Calculations on monoclinic SF$_6$ (001) with r²SCAN+rVV10 yield a γ$_{surf}$ of 0.14 J m-2.